Calculated properties

alpha-germanium, F_i–Ga_Ge, 0 charge state, lattice parameters fixed at experimental values | DFT-r2SCAN | Bader charge of Ge (mean over 2 atoms 4.4 Å from the defect's centre): -0.01 e
Ge atom dissolved interstitially in amorphous W2C, relaxation started from the biggest holes in the network, averaged over sites | DFT-r2SCAN (remark: a learned potential made the glass) | Bader charge of Ge (at rest): -0.31 e | Bader volume of Ge (at rest): 14.6 Å³ | magnetic moment of Ge (at rest): 0 μB | distance from Ge to its nearest atom (at rest): 2.37 Å
wurtzite aluminum nitride (space group P63mc, no. 186), Zn_Al–Ge_Al, charge 0, atom: Ge with 4 N at 1.83 to 1.89 Å, part of the defect | DFT-r2SCAN | Bader charge of Ge (ground state): 2.03 e
TiC (space group Fm-3m), added Ge atom, having taken the site of one C, which it pushed off | DFT-r2SCAN | Bader charge of Ge: -0.51 e | magnetic moment of Ge: 0 μB | relaxation volume: 19.6 Å³ | shortest Ge-C distance: 1.99 Å | shortest Ge-Ti distance: 2.35 Å
VN (space group P-6m2), added Ge atom, having taken the site of one N, which it pushed off | DFT-r2SCAN | Bader charge of Ge: -0.16 e | magnetic moment of Ge: 0 μB | relaxation volume: 22.1 Å³ | shortest Ge-N distance: 1.82 Å | shortest Ge-V distance: 2.24 Å
cubic Y2O3 (space group Ia-3), Ge on Y's site next to Ge on Y's site, charge -2, on the Y site with 6 O at 2.25 to 2.33 Å and the Y site with 6 O at 2.28 Å, atom: Ge with 3 O at 1.91 to 2.03 Å, part of the defect | DFT-r2SCAN | Bader charge of Ge (ground state): 1.26 e
RuTi (space group Pm-3m), Ge migration by the vacancy mechanism, on Ru's site, paired with a vacancy of Ru | DFT-r2SCAN | Bader charge of Ge (in the lowest state): -1.27 e | magnetic moment of Ge (in the lowest state): 0 μB | relaxation volume (in the lowest state): -1.6 Å³ | shortest Ge-Ti distance (in the lowest state): 2.68 Å | shortest Ge-Ru distance (in the lowest state): 3.03 Å